Simulation summary

Calculations on an In atom (bonded to 6 O; 3.78 Å from the defect) at interstitial H (charge -1; as H on metal; nearest metals Ga at 1.6 Å, Ga at 2.1 Å, Zn at 3.3 Å, In at 3.3 Å and Ga at 3.3 Å) in non-crystalline InGaZnO4 with r2SCAN meta-GGA (remark: not checked against measurements; a learned potential made the glass; usually not the lowest form at this charge; without the cell's charged background, about 0.2 eV higher per unit of positive charge; with the core hole its sign may differ) yield an In 1s BE shift (initial state only) vs. mean In BE of the defect-free film of -0.19 eV and a defect-induced initial-state shift in the In 1s binding energy of the same atom of 0.07 eV.